Calculated properties

At the DFT-r2SCAN level, the (11-20) surface plane of Ni-Cu-Al compound NiCu3Al (#160) (d_slab = 5.2 Å) shows an average DOS within approximately ±0.2 eV of the Fermi level of 0.554 states/eV per atom, a spin polarisation in the vicinity of the Fermi level of -16.45 % and a largest local spin magnetic moment μ_spin of 0.673 μ_B.

According to r2SCAN+SOC, the (10-10) surface plane of Y-Pt-In-Al compound Y2Pt4InAl (#164) (d_slab = 11.5 Å) has an average DOS within approximately ±0.2 eV of the Fermi level of 0.508 states/eV per atom.

At the rVV10 level, a sheet of MnSeTe (P3m1) (3 layers) shows an average DOS within approximately ±0.2 eV of the Fermi level of 0.536 states/eV per atom, a spin polarisation in the vicinity of the Fermi level of 23.01 %, a largest local spin magnetic moment μ_spin of 3.111 μ_B, a magnetocrystalline anisotropy energy per unit film area (positive for an easy axis) of 4.262 mJ/m² and an orbital contribution to the magnetic moment of the most magnetic element of 0.053 μ_B.

At the DFT-r2SCAN level, the (001) surface plane of Co-Ni-Al compound Co2Ni3Al2 (#12) (d_slab = 11.2 Å) shows an average DOS within approximately ±0.2 eV of the Fermi level of 0.651 states/eV per atom, a spin polarisation in the vicinity of the Fermi level of -35.29 % and a largest local spin magnetic moment μ_spin of 1.923 μ_B.

According to mTASK, the Hf-Zn-Ga compound Hf2Zn2Ga (#65) has an average DOS within approximately ±0.2 eV of the Fermi level of 0.352 states/eV per atom.

According to PBEsol+SOC, a (100) thin film of Pd-Ni compound PdNi4 (~7 Å thick ({211} of the parent cubic lattice)) has an average DOS within approximately ±0.2 eV of the Fermi level of 1.737 states/eV per atom, a largest local spin magnetic moment μ_spin of 0.746 μ_B and a highest atom-resolved orbital moment mL in absolute value of 0.098 μ_B.

According to DFT-PBEsol, the (110) surface plane of Li-Bi compound LiBi (#123) (d_slab = 16.5 Å) has an average DOS within approximately ±0.2 eV of the Fermi level of 0.297 states/eV per atom.

According to DFT-PBEsol, a (11-20) thin film of Pt-Ag compound PtAg3 (roughly 8 Å in thickness, a {110} face of the cubic parent, outermost silver substituted with magnesium) (remark: doubtful) has an average DOS within approximately ±0.2 eV of the Fermi level of 0.437 states/eV per atom.